First-principles data

Calculations on V_As near the interface of Al2O3 with cation-terminated In0.5Ga0.5As(001) (within the In0.5Ga0.5As layer, 7.9 Å from its lower (001) face (cation-terminated) adjoining Al2O3 at interface 2, first shell 2 Ga + 2 In) with HISS (remark: one site in one model; shallow levels aren't counted) yield a stable charge across the gap of In0.5Ga0.5As of 1 e.